crystal & system & method & remark & E_form at the most stable site (OH beside 2 trapped e⁻, q = -1) [eV] \\
\hline
H interstitial in low-density amorphous InGaZnO4 (4.75 g/cm³) & 168-atom sample no. 3, Fermi level at the conduction band minimum, against ½H2 & HISS & a learned potential made the glass; not checked against measurements; includes a lasting rearrangement of the glass & -0.22 \\